Calculated properties

CH3C(CH)NH2(a) → CH3C(C)NH2(a) + H(a) on the Pt(111) facet
functional: harmonic transition-state theory on r2SCAN+rVV10//rev-vdW-DF2
remark: the same calculation in rev-vdW-DF2 missed its lab check on barriers
decadic logarithm of the forward rate coefficient in s⁻¹ at 200 °C: 10.5
decadic logarithm of the forward rate coefficient in s⁻¹ at 300 °C: 11.2
decadic logarithm of the forward rate coefficient in s⁻¹ at 400 °C: 11.7
log10 of the reverse rate constant in s⁻¹ at 300 °C, per site at unit coverages: 4.7

reaction Al(N(CH3)2)3* → Al(N(CH3)2)2* + N(CH3)2* on Al/Ni-terminated NiAl(110) precovered with 2.4 Me-amd per nm², 1.64 nm² cell, Me-amd: N,N'-dimethylacetamidinate
functional: harmonic transition-state theory on r2SCAN+rVV10//rev-vdW-DF2
remark: the same calculation in rev-vdW-DF2 missed its lab check on clean surfaces' barriers; the saddle has no imaginary mode on a rigid slab; may be too fast, as any rise to the separated fragments isn't counted
decadic logarithm of the forward rate coefficient in s⁻¹ at 200 °C: 3.6
decadic logarithm of the forward rate coefficient in s⁻¹ at 300 °C: 5.2
decadic logarithm of the forward rate coefficient in s⁻¹ at 400 °C: 6.4

reaction Ru(chd)(CO)3* + O* → Ru(chd)(CO)2* + CO2* on Ru(10-15), chd: 1,3-cyclohexadiene
functional: harmonic transition-state theory on r2SCAN+rVV10//rev-vdW-DF2
remark: the same calculation in rev-vdW-DF2 missed its lab check on barriers; the barrier may be far too high, as the path may not begin at the reactant's lowest pose; only an estimate, as no saddle converged
log₁₀(k_1/s⁻¹), forward step, per site with θ = 1 for each adsorbed reactant, T = 200 °C: -4.3
log₁₀(k_1/s⁻¹), forward step, per site with θ = 1 for each adsorbed reactant, T = 300 °C: -1.6
log₁₀(k_1/s⁻¹), forward step, per site with θ = 1 for each adsorbed reactant, T = 400 °C: 0.3
log10 of the reverse rate constant in s⁻¹ at 300 °C, per site at unit coverages: -5.8

*SiClCH2CHCH2 → *SiCH2CHCH2 + *Cl on the Co/Si-terminated CoSi2(110) facet
functional: harmonic transition-state theory on RPBE//rev-vdW-DF2
remark: the surface itself rearranges
decadic logarithm of the forward rate coefficient in s⁻¹ at 200 °C: 7.2
decadic logarithm of the forward rate coefficient in s⁻¹ at 300 °C: 8.4
decadic logarithm of the forward rate coefficient in s⁻¹ at 400 °C: 9.2

HCOOH(a) → CHOH(a) + O(a) on the Rh(100) facet
functional: harmonic transition-state theory on optB88-vdW//rev-vdW-DF2
remark: the same calculation in rev-vdW-DF2 missed its lab check on barriers
decadic logarithm of the forward rate coefficient in s⁻¹ at 200 °C: 2.9
decadic logarithm of the forward rate coefficient in s⁻¹ at 300 °C: 4.5
decadic logarithm of the forward rate coefficient in s⁻¹ at 400 °C: 5.6
log10 of the reverse rate constant in s⁻¹ at 300 °C, per site at unit coverages: 4.9
log10 of the reactive sticking coefficient at 300 °C: -4.7

reaction MoH2(EtCp)2* → MoH2(cyclo[C(CH2CH2)CHCHCHCH])(EtCp)* + H* on Mo(110) precovered with 9.1 H per nm², 1.75 nm² surface supercell
functional: harmonic transition-state theory on RPBE//rev-vdW-DF2
remark: an adsorbate's ring lies on the surface, and has nearly left its metal; may be too fast, as any rise to the separated fragments isn't counted
decadic logarithm of the forward rate coefficient in s⁻¹ at 200 °C: -0.3
decadic logarithm of the forward rate coefficient in s⁻¹ at 300 °C: 1.9
decadic logarithm of the forward rate coefficient in s⁻¹ at 400 °C: 3.3

SiCl3N(CH3)2(ads) → N(CH3)2(ads) + SiCl3(ads) on Mo/Si-terminated t-MoSi2(110)
functional: harmonic transition-state theory on optB88-vdW//rev-vdW-DF2
remark: the same calculation in rev-vdW-DF2 missed its lab check on barriers; only an estimate, as no saddle converged
decadic logarithm of the forward rate coefficient in s⁻¹ at 200 °C: 5.0
decadic logarithm of the forward rate coefficient in s⁻¹ at 300 °C: 6.5
decadic logarithm of the forward rate coefficient in s⁻¹ at 400 °C: 7.6
log10 of the reverse rate constant in s⁻¹ at 300 °C, per site at unit coverages: 4.1
log10 of the reactive sticking coefficient at 300 °C: 0.0

reaction Al(N(CH3)2)3F* → Al(N(CH3)2)2F* + N(CH3)2* on Al-terminated D023-ZrAl3(110)
functional: harmonic transition-state theory on optB88-vdW//rev-vdW-DF2
remark: the same calculation in rev-vdW-DF2 missed its lab check on barriers
decadic logarithm of the forward rate coefficient in s⁻¹ at 200 °C: 9.4
decadic logarithm of the forward rate coefficient in s⁻¹ at 300 °C: 10.1
decadic logarithm of the forward rate coefficient in s⁻¹ at 400 °C: 10.5
log10 of the reverse rate constant in s⁻¹ at 300 °C, per site at unit coverages: -1.0

Ti(CH3)Cl* → Ti(CH3)* + Cl* step on Al-terminated Al3Ti(110) at an Al(CH3) precoverage of 5.7 nm⁻², 1.4 nm² surface supercell
functional: harmonic transition-state theory on optB88-vdW//rev-vdW-DF2
remark: the same calculation in rev-vdW-DF2 missed its lab check on clean surfaces' barriers; the layer has a lower arrangement that the search missed; the barrier may be too high, as the path starts above the reactants' lowest state; the layer rearranges into a higher form than its reference, and a lower one may exist; the search may have missed a lower arrangement of the layer
decadic logarithm of the forward rate coefficient in s⁻¹ at 200 °C: 3.8
decadic logarithm of the forward rate coefficient in s⁻¹ at 300 °C: 5.4
decadic logarithm of the forward rate coefficient in s⁻¹ at 400 °C: 6.5

the reaction H2O* → OH* + H* on Ir(100)
functional: harmonic transition-state theory on r2SCAN+rVV10//rev-vdW-DF2
remark: the same calculation in rev-vdW-DF2 missed its lab check on barriers
decadic logarithm of the forward rate coefficient in s⁻¹ at 200 °C: 5.3
decadic logarithm of the forward rate coefficient in s⁻¹ at 300 °C: 6.5
decadic logarithm of the forward rate coefficient in s⁻¹ at 400 °C: 7.2
log10 of the reverse rate constant in s⁻¹ at 300 °C, per site at unit coverages: 2.1
log10 of the reactive sticking coefficient at 300 °C: -2.5

reaction Al(CH3CH(CH2)CH3)2(dmap)* → Al(CH3CH(CH2)CH3)(dmap)* + CH3CH(CH2)CH3* on Al/Cu-terminated η2-CuAl(001) (axes b < c < a), dmap: 1-dimethylamino-2-propoxide
functional: harmonic transition-state theory on optB88-vdW//rev-vdW-DF2
remark: the same calculation in rev-vdW-DF2 missed its lab check on barriers
decadic logarithm of the forward rate coefficient in s⁻¹ at 200 °C: 9.7
decadic logarithm of the forward rate coefficient in s⁻¹ at 300 °C: 10.2
decadic logarithm of the forward rate coefficient in s⁻¹ at 400 °C: 10.6
log10 of the reverse rate constant in s⁻¹ at 300 °C, per site at unit coverages: 6.5
log10 of the reactive sticking coefficient at 300 °C: 0.0

reaction Pt(CH3)3(Cp)* → Pt(cyclo[CCHCHCHCH])(CH3)3* + H* on Si-terminated PtSi(011) (axes b < a < c) precovered with 5.7 I per nm², 1.58 nm² surface supercell
functional: harmonic transition-state theory on r2SCAN+rVV10//rev-vdW-DF2
remark: the same calculation in rev-vdW-DF2 missed its lab check on clean surfaces' barriers; the surface itself rearranges; the layer rearranges into a higher form than its reference, and a lower one may exist; may be too fast, as any rise to the separated fragments isn't counted
decadic logarithm of the forward rate coefficient in s⁻¹ at 200 °C: -8.0
decadic logarithm of the forward rate coefficient in s⁻¹ at 300 °C: -4.6
decadic logarithm of the forward rate coefficient in s⁻¹ at 400 °C: -2.2

reaction Cu(iPr-amd)* + H* → Cu* + HiPr-amd* on Al-terminated θ-CuAl2(001) precovered with 16.4 H per nm², 1.83 nm² cell, HiPr-amd: N,N'-diisopropylacetamidine, iPr-amd: N,N'-diisopropylacetamidinate
functional: harmonic transition-state theory on r2SCAN+rVV10//rev-vdW-DF2
remark: the same calculation in rev-vdW-DF2 missed its lab check on clean surfaces' barriers; the surface itself rearranges; the layer rearranges into a higher form than its reference, and a lower one may exist; the barrier may be too high, as the path starts above the reactants' lowest state; may include a further rebuilding of the surface; the barrier may be too low, as DFT didn't follow the whole path; may be too fast, as any rise to the separated fragments isn't counted
log₁₀(k_1/s⁻¹), forward step, per site with θ = 1 for each adsorbed reactant, T = 200 °C: -8.7
log₁₀(k_1/s⁻¹), forward step, per site with θ = 1 for each adsorbed reactant, T = 300 °C: -4.8
log₁₀(k_1/s⁻¹), forward step, per site with θ = 1 for each adsorbed reactant, T = 400 °C: -2.1

Langmuir–Hinshelwood reaction of Ta(CH3O)5* with H* yielding Ta(CH3O)4* and CH3OH* on N-terminated epsilon-TaN(10-11)
functional: harmonic transition-state theory on RPBE//rev-vdW-DF2
remark: the saddle is only one stage's, and another may be higher; DFT didn't follow the whole path
log₁₀(k_1/s⁻¹), forward step, per site with θ = 1 for each adsorbed reactant, T = 200 °C: -5.5
log₁₀(k_1/s⁻¹), forward step, per site with θ = 1 for each adsorbed reactant, T = 300 °C: -2.1
log₁₀(k_1/s⁻¹), forward step, per site with θ = 1 for each adsorbed reactant, T = 400 °C: 0.3
log10 of the reverse rate constant in s⁻¹ at 300 °C, per site at unit coverages: 1.3

reaction Ni(iPr-dad)* → Ni(CH3CH(CH3)NCHCHNC(CH3)CH3)* + H* on Al-terminated Ni2Al3(10-11), iPr-dad: 1,4-diisopropyl-1,4-diazabutadiene
functional: harmonic transition-state theory on rev-vdW-DF2
remark: this method missed its lab check on barriers
decadic logarithm of the forward rate coefficient in s⁻¹ at 200 °C: 5.2
decadic logarithm of the forward rate coefficient in s⁻¹ at 300 °C: 6.6
decadic logarithm of the forward rate coefficient in s⁻¹ at 400 °C: 7.6
log10 of the reverse rate constant in s⁻¹ at 300 °C, per site at unit coverages: 6.9

reaction TiCp2* → Ti(cyclo[CCHCHCHCH])(Cp)* + H* on Si/Ti-terminated C54-TiSi2(131) (axes a < b < c)
functional: harmonic transition-state theory on RPBE//rev-vdW-DF2
remark: an adsorbate's ring lies on the surface, and has nearly left its metal
decadic logarithm of the forward rate coefficient in s⁻¹ at 200 °C: 4.1
decadic logarithm of the forward rate coefficient in s⁻¹ at 300 °C: 5.6
decadic logarithm of the forward rate coefficient in s⁻¹ at 400 °C: 6.7
log10 of the reverse rate constant in s⁻¹ at 300 °C, per site at unit coverages: 4.9